Simulation summary

GGA-PBEsol gives Ga3Al2As4Sb (R3m) (at the lattice parameters of Ga3Al2P4Sb) a lowest zone-center optical phonon frequency (negative if imaginary) of 30.24 cm⁻¹.
r2SCAN meta-GGA gives CSi9 (I-4) a lowest zone-center optical phonon frequency (negative if imaginary) of 201.0 cm⁻¹, a mean κ_lat (T = 300 K) of 87.15 W/m·K, a lattice thermal conductivity κ_⊥ (normal to c) at room temperature of 85.32 W/m·K, a lattice contribution to the c-axis thermal conductivity at room temperature of 90.82 W/m·K and an average lattice thermal conductivity of the isotopically pure crystal at room temperature of 91.22 W/m·K.
HSE06 hybrid DFT predicts that Heusler Co2MnGa (under uniaxial strain of +1.6% in the [110] direction, other dimensions fixed) (remark: doubtful) has a lowest zone-center optical phonon frequency (negative if imaginary) of 167.0 cm⁻¹.
GGA-PBEsol gives Ta2Nb2AsN3 (Pmm2) (ε_biax = -0.8% in the (001) plane) a lowest zone-center optical phonon frequency (negative if imaginary) of 78.81 cm⁻¹.
PET-OMAD-S (machine-learned potential) predicts that Pt2Mo-type MoNi2 has a lowest zone-center optical phonon frequency (negative if imaginary) of 164.6 cm⁻¹.
GFN1-xTB (tight binding) gives InAl4P3As2 (Imm2) ((001)-plane biaxial strain: -3.6%, cell clamped out of plane) a lowest zone-center optical phonon frequency (negative if imaginary) of 33.61 cm⁻¹.
r2SCAN meta-GGA predicts that Ga4B3Sb7 (R3m) (remark: metallic, and in good metals electrons carry most of the heat; the lattice part leaves out scattering by electrons, so may be too high) has a lowest zone-center optical phonon frequency (negative if imaginary) of 32.19 cm⁻¹ and a lattice contribution to the c-axis thermal conductivity at room temperature of 19.25 W/m·K.
optB88-vdW predicts that rocksalt YN (Fm-3m) (-3% uniaxial strain parallel to [001]) has a lowest zone-center optical phonon frequency (negative if imaginary) of 133.9 cm⁻¹.